| crystal | space group | method | remark | highest Γ-point phonon frequency [1/cm] |
|---|---|---|---|---|
| Zr2AgCu | P4/mmm | AM05 | without LO-TO splitting | 203 |